compound  system  theory  remark  vacuum work function [eV]
vanadium ditelluride (VTe2)  nanosheet  GGA-PBEsol  -  4.61
HfSeTe  nanosheet  GGA-PBEsol  -  4.84
V2Cl3Br3  sheet  GGA-PBE  doubtful  5.79
MoPtSe2Te2  sheet, on the lattice of ZrPtSe2Te2  LDA  doubtful  4.83
Fe2AsCl  nanosheet  GGA-PBEsol  doubtful  5.27
carbon (C)  nanosheet  GGA-PBE  doubtful  4.24
ordered MoS1.5Se0.5  nanosheet, with the lattice vectors of Ge2S3Se  r²SCAN  doubtful  5.93
vanadium disulfide (VS2)  nanosheet, biaxial strain ε∥ = -1.2%  r²SCAN  -  5.48
MoNbO4  nanosheet, biaxial strain ε∥ = +2.4%  LDA  -  7.62
ordered Ta0.75Nb0.25S2  nanosheet  r²SCAN  -  6.10
copper(II) oxide (CuO)  nanosheet  LDA  -  5.57
NbSSe  nanosheet, biaxial strain ε∥ = +1%  GGA-PBE  doubtful  5.88
MnPTe3  sheet, +1.5% biaxial strain in its plane  LDA  -  4.64
SnNbSe2Te2  nanosheet  MS2  doubtful  4.99
InSbTe3  nanosheet, biaxial strain ε∥ = +3%  r²SCAN  -  5.28
ReMoS2Te2  nanosheet, +1.2% uniaxial strain along the shortest lattice vector  GGA-PBEsol  doubtful  3.74
FePTe3  nanosheet, +2% in-plane uniaxial strain perpendicular to the shortest lattice vector  WC  -  4.68
HfZrSn2Se8  sheet, -1.5% biaxial strain in its plane  revPBE  -  5.45
TiTe2  sheet  revPBE  -  4.74
TiSSe  nanosheet  r²SCAN  -  5.58
PtHfSe3Te  nanosheet  GGA-PBEsol  doubtful  4.51
WNbSe3S  nanosheet, biaxial strain ε∥ = +3.2%  GGA-PBEsol  -  5.60
VTiS4  nanosheet  GGA-PBEsol  -  5.73
ReSSe  nanosheet  r²SCAN  doubtful  4.38
ordered ReS1.5Se0.5  nanosheet  GGA-PBE  doubtful  4.32
Zr2TaNbS4Se4  sheet  rSCAN  doubtful  5.34
PbIn2Te4  sheet, on the lattice of PbBi2Te4  GGA-PBE  -  5.33
molybdenum ditelluride (MoTe2)  nanosheet, biaxial strain ε∥ = -3%  GGA-PBEsol  -  4.33
In2SSeTe  nanosheet  GGA-PBEsol  doubtful  5.69
TaMoTe4  sheet  GGA-PBEsol  -  5.00
MoReS3Se  sheet, +0.75% uniaxial strain along a shortest lattice vector  GGA-PBEsol  doubtful  4.58
manganese phosphorus trisulfide (MnPS3)  nanosheet, with the lattice vectors of MnPSe3  GGA-PBEsol  -  5.22